{"formula": "isolated Ru adatom on Rh(111) under 3% biaxial compressive strain", "xc": "r2SCAN+rVV10", "remark": "this method missed its lab check on metal adatoms; the slab's magnetism may be an artefact", "ΔE_ads from the free atom (negative = exothermic) [eV]": -4.521}